Computed values

r²SCAN predicts that hexagonal Y3PdPtAgIn3 (space group #174) has a silver 4d occupation number per atom of 9.7, an occupied Ag 4d band centre relative to EF of -5.53 eV, an indium 5s occupation number per atom of 1.2, an occupied In 5s band centre relative to EF of -5.86 eV, an indium 5p occupation number per atom of 2.4 and an occupied In 5p band centre relative to EF of -2.41 eV. HSE06 predicts that monoclinic C22H17As (space group #4) has a calculated minimum direct band gap of 2.64 eV and a calculated band-gap energy (incl. SOC) of 2.59 eV. r²SCAN predicts that tetragonal Hf4CoGa (space group #97) has an enthalpy of formation of -0.3 eV/atom. r²SCAN predicts that trigonal Ba2Ni4InSn (space group #164) has an average net Bader charge per Ba atom of 1.19 e, an average net Bader charge per Ni atom of -0.50 e, an average net Bader charge per In atom of -0.12 e and an average net Bader charge per Sn atom of -0.28 e. r²SCAN+rVV10 predicts that Au4SnBi2Sb (space group I4/mmm) has a calculated band-gap energy (incl. SOC) of 0.00 eV. r²SCAN+rVV10 predicts that monoclinic C16H16N2O5S (space group #4) has a calculated VBM–CBM gap of 3.1 eV. r²SCAN gives tetragonal Y2ScPt4Ga3 (space group #115) a worst-axis resistivity scaling figure of merit ρ0 × λ of 31.9 ×10⁻¹⁶ Ω m². r²SCAN gives monoclinic FeNiSb6 (space group #12) an electric field gradient Vzz at Fe of -1.43 ×10²¹ V/m², a quadrupole asymmetry parameter for iron of 0.22, an electric field gradient Vzz at Ni of -1.95 ×10²¹ V/m², a quadrupole asymmetry parameter for nickel of 0.36, a Ni quadrupolar coupling magnitude of 7.65 MHz and a highest ν_NQR(Ni) of 3.91 MHz. r²SCAN+U gives Tl4WF6 (space group P4/mnc) a magnetic moment per atom of 0.3 μB/atom. r²SCAN+U gives orthorhombic CuNiSnO4 (space group #74) a nearest-neighbour bond length d(Cu–O) of 1.97 angstrom, a nearest-neighbour bond length d(Sn–O) of 2.04 angstrom and a nearest-neighbour bond length d(Ni–O) of 2.07 angstrom. r²SCAN gives orthorhombic Y2FeRh2Ir2B4 (space group #69) a nearest-neighbour bond length d(Fe–B) of 2.02 angstrom, a nearest-neighbour bond length d(Ir–B) of 2.14 angstrom, a nearest-neighbour bond length d(Rh–B) of 2.22 angstrom and a nearest-neighbour bond length d(Y–B) of 2.96 angstrom. r²SCAN predicts that orthorhombic Mn3Ir4Al (space group #47) (remark: metallic, and in good metals electrons carry most of the heat) has a K/G of 1.95, a longitudinal wave velocity of 5.24 km/s, a transverse elastic wave velocity vt of 2.89 km/s, a mean sound speed of 3.22 km/s, a Debye characteristic temperature of 400 K and a minimum lattice thermal conductivity κ_min of 1.1 W/(m K). HSE06 predicts that CsRb2CrH6 (space group Fm-3m) has a calculated VBM–CBM gap of 4.4 eV. HSE06 predicts that triclinic Li5VO4 (space group #2) has a calculated minimum direct band gap of 3.23 eV. r²SCAN+rVV10 gives triclinic C12H23PSe (space group #2) an average QTAIM atomic volume of C of 8.7 Å^3, an average QTAIM atomic volume of H of 6.7 Å^3, an average QTAIM atomic volume of P of 8.9 Å^3 and an average QTAIM atomic volume of Se of 37.6 Å^3. r²SCAN predicts that rhombohedral Tl2BaCr2O8 (space group #166) has an in-plane electron effective mass m*ab of 6.2 mₑ and an electron mass parallel to the c-axis of 12 mₑ. r²SCAN+rVV10 predicts that monoclinic CaNb2F12 (space group #5) has a cell volume per atom of 14 Å³/atom. r²SCAN predicts that cubic YbNiH3 (space group #221) has an Yb 5d contribution to N(EF) in states per eV per Yb atom of 0.28, an Yb 4f contribution to N(EF) in states per eV per Yb atom of 1.28, a Ni 3d contribution to N(EF) in states per eV per Ni atom of 0.43 and a H 1s contribution to N(EF) in states per eV per H atom of 0.043. r²SCAN predicts that monoclinic BaMg3In2 (space group #12) has a small-sphere absorption in water over the 400–700 nm range of 15 μm²/μm³ and a small-sphere absorption in water over the 700–1350 nm range of 5.4 μm²/μm³. r²SCAN predicts that monoclinic MoCoNi3 (space group #8) has an average net Bader charge per Mo atom of 0.72 e, an average net Bader charge per Co atom of 0.00 e and an average net Bader charge per Ni atom of -0.24 e. r²SCAN+U predicts that BaMnO3 (space group P63cm) has an elastic stiffness constant C11 of 154 GPa, an elastic stiffness constant C12 of 57.9 GPa, an elastic stiffness constant C13 of 12.8 GPa, an elastic stiffness constant C33 of 200 GPa and an elastic stiffness constant C44 of 13.4 GPa. r²SCAN predicts that hexagonal LaYGa6 (space group #187) has a worst-axis resistivity scaling figure of merit ρ0 × λ of 36.1 ×10⁻¹⁶ Ω m². r²SCAN predicts that tetragonal MgZr3 (space group #139) has a density of states at the Fermi level of 0.79 per eV per atom. r²SCAN gives orthorhombic AlAm3S6 (space group #36) a cell volume per atom of 24 Å³/atom.